Computed values

When Mn₃Fe₂Co (space group Cmm2, orthorhombic) is calculated with r²SCAN (remark: doubtful: it relaxed to a cell whose proportions differ from the given one's by over 8%; without LO-TO splitting), the highest Γ-point phonon frequency is 269 1/cm.
We ran r²SCAN on RbSc₅Te₂Se₆ (space group Cm, monoclinic) and found that its effective mass of electrons is 0.91 m0.